First-principles data

When Zn3GaB6PO12 [R3m] is calculated with r²SCAN, the largest shear thickness coupling k2 is 0.3 %, the largest clamped film e31f is 0.17 C/m² and the largest harvesting figure is 0.4 GPa.

When MoSeS [P-6m2] (at 600 K) is calculated with r²SCAN+rVV10, the median speed (heat carriers along the worst direction) is 1.5 km/s and the median lifetime (heat carriers along the worst direction) is 49 ps.

We ran r²SCAN+U and HSE06 on CaNiF5 [C2/c] and found that its strongest infrared line is 639 cm-1, its strongest infrared line's intensity is 552 km/mol, its total infrared intensity is 1999 km/mol and its highest polar longitudinal frequency is 735 cm-1.

When KScTeSe [R3m] (calculated at 600 K) is calculated with r²SCAN+rVV10, the frequency below which heat is carried (50%) is 64 cm-1 and the frequency below which heat is carried (90%) is 138 cm-1.